DFT results

monoclinic PtS<sub>3</sub>SeZr (space group Cm, No. 8); TM; calculated E<sub>g</sub> (direct): 0.687 eV
orthorhombic HfSiW (space group Pnma, No. 62); SG4; DOS within ~0.4 eV of E<sub>F</sub>: 0.401 states/eV per atom
trigonal C<sub>6</sub>Si<sub>5</sub>Ti (space group P3m1, No. 156); HISS; electron effective mass: 1.00 mₑ
monoclinic BrCsHI (space group Pm, No. 6); GGA-PBEsol; V/N: 40.9 Å^3/atom
SrCaN4 (space group C2), +2% uniaxial strain along [010]; MACE-MPA-0 (machine-learned potential) (remark: without LO-TO splitting); highest-frequency Γ mode without LO–TO splitting: 1473 1/cm
tetragonal Ga<sub>3</sub>NiRu<sub>2</sub> (space group P4/mmm, No. 123); OFR2; V/N: 12.9 Å^3/atom
tetragonal BiIn<sub>2</sub>Pt<sub>4</sub>SbTi<sub>4</sub> (space group I-4, No. 82), +4.5% [110] uniaxial strain, lateral dimensions fixed; GGA-PBEsol (remark: doubtful); static dielectric constant ε<sub>0</sub>: 30.1
BaAg2SiSe4 (space group I-42m); MS1; ΔH<sub>f</sub>: -0.81 eV/atom
SnMgTe2 (space group P3m1); r²SCAN+rVV10; lowest optical-branch frequency at the BZ center (negative for an imaginary mode): 22.09 1/cm
tetragonal Hf<sub>3</sub>Nb<sub>5</sub>Ru<sub>4</sub> (space group I4/mmm, No. 139); r²SCAN+D3(BJ)-ATM+SOC; V/N: 17.1 Å^3/atom
tetragonal B<sub>2</sub>CSe (space group I-42d, No. 122); r2SCAN meta-GGA; mass per unit volume: 4.742 g/cm3; nearest-neighbor distance averaged over all atoms: 1.775 Å; lattice parameter along the a axis: 4.322 Å; unit-cell edge length c: 8.442 Å; average distance from the Se site to its 4 nearest neighbors: 2.094 Å
tetragonal HgMg<sub>2</sub>Se<sub>5</sub>Zn<sub>2</sub> (space group I-4m2, No. 119), P = 1.5 GPa; HISS+SOC; calculated band-gap energy: 2.24 eV
TiAl3-type Ni<sub>3</sub>Ta, -2.4% (001) biaxial strain; BEEF-vdW; DOS within ~0.2 eV of E<sub>F</sub>: 0.378 states/eV per atom; ⟨v<sub>F</sub>⟩: 4.372 10⁵ m/s; energy relative to the unstrained structure: 16.44 meV per atom; mean in-plane stress (negative in compression): -9.054 GPa
ScTi5W2Zn4 (space group I4/mmm); AM05 (remark: doubtful: it includes the strain energy of another functional's geometry); ΔH<sub>f</sub>: -0.17 eV/atom
rhombohedral LaLiSTe (space group R-3m, No. 166), -0.75% (10-10) biaxial strain; GGA-PBEsol; energy relative to the unstrained structure: 0.636 meV per atom; mean in-plane stress (negative in compression): -0.512 GPa
orthorhombic BeS<sub>4</sub>Zn<sub>3</sub> (space group Amm2, No. 38); r²SCAN+D3(BJ); mean clamped-ion dielectric constant: 5.311; static refractive index n(0) averaged over directions: 2.304
trigonal MgS<sub>3</sub>TeZn<sub>3</sub> (space group P3m1, No. 156); r2SCAN meta-GGA; lowest optical-branch frequency at the BZ center (negative for an imaginary mode): 40.35 1/cm
Y2ZrN2 (space group R-3m); optB88-vdW; DOS within ~0.2 eV of E<sub>F</sub>: 0.446 states/eV per atom
tetragonal CdF<sub>2</sub>I<sub>2</sub>Rb<sub>2</sub> (space group I4/mmm, No. 139); BEEF-vdW; electron effective mass: 0.45 mₑ
Ta2NbWO6 (space group R3); r2SCAN meta-GGA (remark: doubtful: the cell and its end members may not have kept one structure); energy of mixing ΔE<sub>mix</sub> (reference states: Nb<sub>3</sub>WO<sub>6</sub> and Ta<sub>3</sub>WO<sub>6</sub>, both in space group R3): -6.533 meV per atom
tetragonal Au<sub>2</sub>In<sub>2</sub>SbSn (space group P-4m2, No. 115); MACE-MPA-0 (machine-learned potential); V/N: 25.8 Å^3/atom
trigonal BiGeSe<sub>3</sub> (space group P-31m, No. 162); HSE06+D3(BJ); incompressibility: 33 GPa
hexagonal GaNaSi (space group P6<sub>3</sub>/mmc, No. 194); B3PW91; calculated E<sub>g</sub> (direct): 1.369 eV
tetragonal CaCu<sub>4</sub>Mg<sub>2</sub> (space group I4/mmm, No. 139); PET-OMAD-S (machine-learned potential); lowest optical-branch frequency at the BZ center (negative for an imaginary mode): -39.88 1/cm
rhombohedral Rb<sub>4</sub>SeTe (space group R-3m, No. 166), -3.6% (11-20) biaxial strain; GGA-PBEsol; lowest optical-branch frequency at the BZ center (negative for an imaginary mode): 32.83 1/cm; mean clamped-ion dielectric constant: 3.515; static refractive index n(0) averaged over directions: 1.875
Sn2AsTe (space group R-3m); SCAN+rVV10; ΔH<sub>f</sub>: -0.08 eV/atom
hexagonal C<sub>2</sub>VZr (space group P6<sub>3</sub>/mmc, No. 194); DFT-LDA (remark: doubtful: it includes the strain energy of another functional's geometry); ΔH<sub>f</sub>: -0.68 eV/atom
cubic Cr<sub>4</sub>TaTi (space group F-43m, No. 216), +1% (110) biaxial strain; r²SCAN+rVV10; DOS within ~0.2 eV of E<sub>F</sub>: 0.563 states/eV per atom; energy relative to the unstrained structure: 3.095 meV per atom; mean in-plane stress (negative in compression): 3.679 GPa
InAlSb2 (space group P-4m2), -1.6% biaxial strain in the (001) plane; MS0; V/N: 31.6 Å^3/atom
PbSn2ZnSe3S (space group Cm); HSE06 hybrid DFT; ΔH<sub>f</sub>: -0.52 eV/atom
hexagonal AlCOY (space group P6<sub>3</sub>mc, No. 186); DFT-LDA; V/N: 12.8 Å^3/atom
InAlNSb (space group R3m); TM (remark: doubtful: it includes the strain energy of another functional's geometry); ΔH<sub>f</sub>: -0.01 eV/atom